Computed values

monoclinic Li2V(CO3)2 (space group P2_1/c)
functional: r2SCAN+U
mean electron mass: 3.70 electron masses

MnAl2Se2S2 (space group C2)
functional: r²SCAN
mean electron mass: 2.30 electron masses

orthorhombic TlCdCl3 (space group Pnma)
functional: r2SCAN+rVV10
mean electron mass: 0.69 electron masses

trigonal CaSbAsO6 (space group P-31c)
functional: r²SCAN
mean electron mass: 0.45 electron masses

monoclinic MgAl6O10 (space group Cm)
functional: r²SCAN
mean electron mass: 0.58 electron masses

orthorhombic Rb2MgSe2 (space group Ibam)
functional: r2SCAN+rVV10
mean electron mass: 0.28 electron masses

rhombohedral KPt2Te3 (space group R-3m)
functional: r2SCAN+rVV10
mean electron mass: 0.27 electron masses

orthorhombic K2TiSi3O9·H2O (space group P2_12_12_1)
functional: r²SCAN
mean electron mass: 15.00 electron masses

orthorhombic Rb2MgTe2 (space group Ibam)
functional: r2SCAN+rVV10
mean electron mass: 0.26 electron masses

orthorhombic EuReH9 (space group Cmcm)
functional: r²SCAN
mean electron mass: 0.94 electron masses

Fr2AuAsCl6 (space group Fm-3m)
functional: r2SCAN+rVV10
mean electron mass: 0.27 electron masses

monoclinic Na4CuAuP2 (space group C2/m)
functional: r²SCAN
mean electron mass: 0.24 electron masses

MgMnInCl5 (space group C2/c)
functional: r2SCAN+U+rVV10
mean electron mass: 1.60 electron masses

tetragonal La4Cu4O4SeS3 (space group P4mm)
functional: r²SCAN
mean electron mass: 0.63 electron masses

orthorhombic TlH2I (space group Pmmn)
functional: r2SCAN+rVV10
mean electron mass: 0.43 electron masses

Sc2TiVO6 (space group R3)
functional: r2SCAN+U
mean electron mass: 18.00 electron masses

triclinic Sr8MgMn6O20 (space group P1)
functional: r2SCAN+U
mean electron mass: 6.60 electron masses

monoclinic Ca3EuZr4O12 (space group Pm)
functional: r²SCAN
mean electron mass: 0.99 electron masses

orthorhombic Li8P2S (space group Immm)
functional: r²SCAN
mean electron mass: 0.47 electron masses

monoclinic Sc2Cr4Ga3N3 (space group C2/c)
functional: r²SCAN
mean electron mass: 1.40 electron masses

KMoH2Br8 (space group P-1)
functional: r2SCAN+U+rVV10
mean electron mass: 0.81 electron masses

monoclinic Ag2TiV2S6 (space group C2/m)
functional: r²SCAN
mean electron mass: 3.00 electron masses

monoclinic SrSeO3 (space group P2_1/c)
functional: r2SCAN+rVV10
mean electron mass: 2.80 electron masses

orthorhombic Cu2ZnO4 (space group Pbcm)
functional: r²SCAN
mean electron mass: 0.98 electron masses